TiSi (space group Pnma), In migration by the interstitial mechanism, axes b < c < a by PBEsol on r2SCAN geometries (remark: not checked against measurements) -> migration barrier (along [100]) 2.15 eV, migration barrier (in all three dimensions) 2.70 eV, solution energy at the highest saddle (against bulk In) 7.84 eV, energy of the true interstitial above the lowest form, where it takes a host atom's site 1.75 eV, migration barrier as a true interstitial, never resting on a host atom's site 0.94 eV
Ru$_2$Al$_3$ (space group I4/mmm), Ga diffusion by exchange with a vacancy, on Al's site, paired with a vacancy of Al by r2SCAN (remark: not checked against measurements; an upper bound; activation energies built on it missed their lab check) -> migration barrier (within the (001) plane) 0.97 eV, upper bound on the migration barrier (in all three dimensions) 3.51 eV, top of the highest hop in which the guest moves (above the lowest guest-vacancy pair) 0.70 eV
NbAl$_3$ (niobium trialuminide) (space group I4/mmm), Pd diffusion by exchange with a vacancy, on Al's site, paired with a vacancy of Al by PBEsol on r2SCAN geometries (remark: not checked against measurements; activation energies built on it missed their lab check) -> migration barrier (within the (001) plane) 1.97 eV, upper bound on the migration barrier (in all three dimensions) 2.05 eV, top of the highest hop in which the guest moves (above the lowest guest-vacancy pair) 1.98 eV
V$_2$AlC (vanadium aluminium carbide) (space group P6$_3$/mmc), K diffusion by exchange with a vacancy, on Al's site, paired with a vacancy of Al by optB86b-vdW on r2SCAN geometries (remark: not checked against measurements; activation energies built on it missed their lab check) -> migration barrier (within the (001) plane) 1.14 eV, top of the highest hop in which the guest moves (above the lowest guest-vacancy pair) 1.14 eV
Pd2Si (space group P-62m), Ni migration by the interstitial mechanism by RPBE on r2SCAN geometries (remark: not checked against measurements; the whole cell distorts, so it may depend on the cell's size) -> migration barrier (within the (001) plane) 1.53 eV, migration barrier (in all three dimensions) 2.64 eV, solution energy at the highest saddle (against bulk Ni) 1.89 eV
α-quartz GeO2 (space group P3121), S migration by the interstitial mechanism, path: the lowest for long-range travel along one line, charge 0 by PBEsol (remark: not checked against measurements) -> migration barrier 0.87 eV
TaN (tantalum(III) nitride) (space group P$\bar{6}$m2), Li$_{i}$ diffusion by optB86b-vdW on r2SCAN geometries (remark: not checked against measurements) -> migration barrier (in all three dimensions) 5.47 eV, solution energy at the highest saddle (against bulk Li) 8.54 eV
diffusion of the interstitial B along the (211) twin boundary in C11b MoSi2 by PBEsol (remark: not checked against measurements; some host atoms leave their sites in the lowest form) -> migration barrier (along [1-20]) 0.99 eV, migration barrier (along [21-5]) 0.99 eV, migration barrier in the easiest direction minus the bulk's -0.95 eV, migration barrier in the easiest direction minus the bulk's, plus the segregation energy -2.00 eV
ZrN (space group Fm-3m), Mg migration by the interstitial mechanism by RPBE on r2SCAN geometries (remark: not checked against measurements) -> migration barrier (in all three dimensions) 1.67 eV, solution energy at the highest saddle (against bulk Mg) 10.08 eV
Mo$_3$Al (space group Pm$\bar{3}$n), Os diffusion by exchange with a vacancy, on Mo's site, paired with a vacancy of Mo by r2SCAN (remark: not checked against measurements; an upper bound; activation energies built on it missed their lab check) -> migration barrier (along [100]) 3.51 eV, upper bound on the migration barrier (in all three dimensions) 3.59 eV, top of the highest hop in which the guest moves (above the lowest guest-vacancy pair) 2.52 eV
OsAl (space group Pm-3m), Os migration by the vacancy mechanism, self-diffusion by RPBE on r2SCAN geometries (remark: not checked against measurements; an upper bound; activation energies built on it missed their lab check) -> migration barrier (in all three dimensions) 2.72 eV
MoN (molybdenum mononitride) (space group Pnma), Ta diffusion by exchange with a vacancy, on Mo's site, paired with a vacancy of Mo, axes b < c < a by r2SCAN (remark: not checked against measurements; the perfect host can distort, which makes this less sure; a lower path may be missing; activation energies built on it missed their lab check) -> migration barrier (along [100]) 2.99 eV, upper bound on the migration barrier (in all three dimensions) 3.00 eV, top of the highest hop in which the guest moves (above the lowest guest-vacancy pair) 2.68 eV
wurtzite beryllium monoxide (space group P6$_3$mc), V$_{Be}$-mediated Ti$_{Be}$ diffusion, path: the lowest for long-range travel within one plane, charge 0 by HSE06 (remark: not checked against measurements) -> migration barrier 2.42 eV
ZrSi$_2$ (zirconium disilicide) (space group Cmcm), Be$_{i}$ diffusion, axes c < a < b by RPBE on r2SCAN geometries (remark: not checked against measurements) -> migration barrier (within the (010) plane) 2.12 eV, upper bound on the migration barrier (in all three dimensions) 3.36 eV, solution energy at the highest saddle (against bulk Be) 3.00 eV
HfC (hafnium(IV) carbide) (space group Fm$\bar{3}$m), Al diffusion by exchange with a vacancy, on C's site, paired with a vacancy of C by r2SCAN (remark: not checked against measurements; activation energies built on it missed their lab check) -> migration barrier (in all three dimensions) 3.01 eV, top of the highest hop in which the guest moves (above the lowest guest-vacancy pair) 1.49 eV
diffusion of the O self-interstitial along the (10-14) twin boundary in corundum Al2O3, charge 0 by PBEsol (remark: the same calculation in r2SCAN missed its lab check) -> migration barrier (along [-12-10]) 1.63 eV, migration barrier (along [-2021]) 1.53 eV, migration barrier in the easiest direction minus the bulk's 0.42 eV, migration barrier in the easiest direction minus the bulk's, plus the segregation energy -1.42 eV
Hf (hafnium metal) (space group P6$_3$/mmc), Be$_{i}$ diffusion by r2SCAN (remark: not checked against measurements; activation energies built on it missed their lab check) -> migration barrier (along [001]) 0.89 eV, migration barrier (in all three dimensions) 1.08 eV
BN (space group F-43m), Pd migration by the interstitial mechanism, path: the lowest for long-range travel, charge 0 by PBEsol (remark: not checked against measurements) -> migration barrier 2.11 eV, migration volume (positive if pressure raises the barrier) -0.3 Å³, slope of the migration barrier with tensile biaxial strain in the (001) plane (minimum over orientations) -42 meV/%, slope of the migration barrier with tensile biaxial strain in the (001) plane (maximum over orientations) 46 meV/%, slope of the migration barrier with tensile strain under uniaxial stress along [110] (minimum over orientations) -67 meV/%, slope of the migration barrier with tensile strain under uniaxial stress along [110] (maximum over orientations) 91 meV/%
diffusion of the Co self-interstitial along the coincidence interface of Si-terminated CoSi2(111) with bcc Ta(110), matched at 5:8 surface cells, rotated by 24.7°, Ta strained by 0.5% and -1.5% by r2SCAN (remark: this method missed its lab check; an idealized interface) -> migration barrier (along [-101]) 2.73 eV, migration barrier (along [1-21]) 2.73 eV, migration barrier in the easiest direction minus the bulk's 0.03 eV, migration barrier in the easiest direction minus the bulk's, plus the segregation energy 0.25 eV
TiB$_2$ (titanium diboride) (space group P6/mmm), Ga$_{i}$ diffusion by RPBE on r2SCAN geometries (remark: not checked against measurements) -> migration barrier (within the (001) plane) 2.85 eV, migration barrier (in all three dimensions) 3.05 eV, energy of the true interstitial above the lowest form, where it takes a host atom's site 2.47 eV, migration barrier as a true interstitial, never resting on a host atom's site 0.38 eV
diffusion of the pair of substitutional Pd and a vacancy on Al sites in bulk L12 Al3Sc by r2SCAN (remark: not checked against measurements) -> migration barrier 1.36 eV
Mo2C (space group Pbcn), Cd migration by the vacancy mechanism, on Mo's site, paired with a vacancy of Mo, axes a < c < b by RPBE on r2SCAN geometries (remark: not checked against measurements; activation energies built on it missed their lab check) -> migration barrier (in all three dimensions) 3.11 eV, top of the highest hop in which the guest moves (above the lowest guest-vacancy pair) 1.10 eV
VN (space group P-6m2), Ge migration by the interstitial mechanism by RPBE on r2SCAN geometries (remark: not checked against measurements) -> migration barrier (in all three dimensions) 1.55 eV, solution energy at the highest saddle (against bulk Ge) 12.76 eV, energy of the true interstitial above the lowest form, where it takes a host atom's site 0.40 eV, migration barrier as a true interstitial, never resting on a host atom's site 1.15 eV
diffusion of the pair of substitutional Cl and a vacancy on Si sites along the (112)[1-10] symmetric tilt grain boundary in C11b WSi2 by RPBE (remark: not checked against measurements) -> migration barrier (along [1-10]) 1.80 eV, migration barrier (along [11-1]) 2.70 eV, migration barrier in the easiest direction minus the bulk's 0.44 eV, migration barrier in the easiest direction minus the bulk's, plus the segregation energy -1.79 eV